Computed values

TaWSe2S2, 2D form by PBEsol -> density of states within about 0.2 eV of the Fermi level 0.506 states/eV per atom